[PBEsol] AgCu4Ge3La2 in P-4m2: density of states within about 0.4 eV of the Fermi level = 0.422 states/eV per atom
[PBEsol] CdPPt5 in P4/mmm, neutral cadmium-on-phosphorus antisite (CdP), 28-atom cell: density of states within about 0.4 eV of the Fermi level = 0.609 states/eV per atom
[GAM] FeGa in R-3m, zinc incorporated on the gallium sublattice (ZnGa) (site 3 of 3), 1 in 13: density of states within about 0.4 eV of the Fermi level = 0.562 states/eV per atom, spin polarisation near the Fermi level = -60.06 %, net spin moment of the cell = 30.3 μB, largest spin moment on one atom = 2.593 μB
[HSE06] AgCu3Zn4 in P4/mmm: density of states within about 0.4 eV of the Fermi level = 0.206 states/eV per atom
[r2SCAN-L] Mo2TaW in P4/mmm, neutral tantalum-on-tungsten antisite (TaW), 32-atom cell: density of states within about 0.4 eV of the Fermi level = 0.496 states/eV per atom
[r2SCAN] N2NbTa in P-3m1, oxygen incorporated on the nitrogen sublattice (ON) (next to 6 Ta), 16.7% O: density of states within about 0.4 eV of the Fermi level = 0.329 states/eV per atom
[r2SCAN] Li2SiZn in P-3m1, gallium incorporated on the zinc sublattice (GaZn), 1 in 18: density of states within about 0.4 eV of the Fermi level = 0.075 states/eV per atom
[HSE06] Ca2MnRh3 in R-3m: density of states within about 0.4 eV of the Fermi level = 0.354 states/eV per atom, largest spin moment on one atom = 4.108 μB
[OFR2] CdO8Sn6Zn in Pm: density of states within about 0.4 eV of the Fermi level = 0.138 states/eV per atom
[LDA] GeMoV6 in Pm-3: density of states within about 0.4 eV of the Fermi level = 0.979 states/eV per atom
[PBEsol] MoNb3Ta in P-1: density of states within about 0.4 eV of the Fermi level = 1.095 states/eV per atom
[PBEsol] Cu6NiZn in P4/mmm: density of states within about 0.4 eV of the Fermi level = 0.368 states/eV per atom
[HSE06] N3Y2Zr in I4/mmm, neutral zirconium vacancy (VZr), 30-atom cell: density of states within about 0.4 eV of the Fermi level = 0.100 states/eV per atom
[PBEsol] CaLaZn in I4mm: density of states within about 0.4 eV of the Fermi level = 0.979 states/eV per atom
[HSE03] Ga2YZn6 in P4/mmm, lanthanum incorporated on the yttrium sublattice (LaY), 1 in 4: density of states within about 0.4 eV of the Fermi level = 0.222 states/eV per atom
[r2SCAN] AlMoPd6 in P4/mmm, lead incorporated on the aluminum sublattice (PbAl), 1 in 4: density of states within about 0.4 eV of the Fermi level = 0.543 states/eV per atom, spin polarisation near the Fermi level = 37.81 %, net spin moment of the cell = 4.994 μB, largest spin moment on one atom = 1.116 μB
[vdW-DF2] Nb2Si10TaW2 in Fmmm: density of states within about 0.4 eV of the Fermi level = 0.242 states/eV per atom
[PBEsol] fluorite-type PtSn2, tantalum incorporated on the tin sublattice (TaSn), 1 in 16: density of states within about 0.4 eV of the Fermi level = 0.388 states/eV per atom
[r2SCAN+SOC] AuBa6Pt2 in P-31m, lanthanum incorporated on the barium sublattice (LaBa), 1 in 18: density of states within about 0.4 eV of the Fermi level = 0.700 states/eV per atom
[r2SCAN] As3P2SbSc6 in C2/m: density of states within about 0.4 eV of the Fermi level = 0.127 states/eV per atom, shear modulus (Hill average) = 57.17 GPa, Young's modulus (Hill average) = 141.4 GPa, Poisson's ratio (Hill average) = 0.237, longitudinal speed of sound in a polycrystal = 6.055 km/s, transverse speed of sound in a polycrystal = 3.554 km/s
[r2SCAN] AgAlRuTi in I-4m2, neutral ruthenium-on-silver antisite (RuAg), 36-atom cell: density of states within about 0.4 eV of the Fermi level = 0.507 states/eV per atom
[r2SCAN+rVV10] Co5Fe11 in P4/mmm, neutral iron vacancy (VFe) (site 1 of 4), 32-atom cell: density of states within about 0.4 eV of the Fermi level = 0.388 states/eV per atom, spin polarisation near the Fermi level = -32.78 %, net spin moment of the cell = 75.05 μB, largest spin moment on one atom = 3.008 μB
[HSE06] In5N2PAs2 in Imm2: density of states within about 0.4 eV of the Fermi level = 0.021 states/eV per atom
[HSEsol] Ge2SnTe4 in P-1, bismuth incorporated on the germanium sublattice (BiGe), 1 in 10: density of states within about 0.4 eV of the Fermi level = 0.322 states/eV per atom
[r2SCAN] LaRh6Sn4 in P-6m2, antimony incorporated on the tin sublattice (SbSn) (9-fold site), 1 in 12: density of states within about 0.4 eV of the Fermi level = 0.446 states/eV per atom
[PBEsol] GaNi3Zn3 in R-3m: density of states within about 0.4 eV of the Fermi level = 0.445 states/eV per atom
[r2SCAN] rock-salt niobium carbide: density of states within about 0.4 eV of the Fermi level = 0.348 states/eV per atom
[PBEsol] CuIn3La3Rh2 in P31m: density of states within about 0.4 eV of the Fermi level = 0.658 states/eV per atom
[SCAN+rVV10] MgPt2SrZn in I-4m2, neutral zinc-on-platinum antisite (ZnPt), 25-atom cell: density of states within about 0.4 eV of the Fermi level = 0.371 states/eV per atom
[WC] C5MoSi3W in R3m (remark: doubtful: the average over energy may be far from the value at the Fermi level itself, and can even change the other way): density of states within about 0.4 eV of the Fermi level = 0.371 states/eV per atom
[PBEsol] Zr5AlSn2 in C2/c, neutral Sn-on-Zr antisite (15-fold site), 32-atom cell: density of states within about 0.4 eV of the Fermi level = 0.846 states/eV per atom
[r2SCAN+rVV10] Co3Ni in I4/mmm: density of states within about 0.4 eV of the Fermi level = 0.815 states/eV per atom, spin polarisation near the Fermi level = -68.01 %, largest spin moment on one atom = 1.978 μB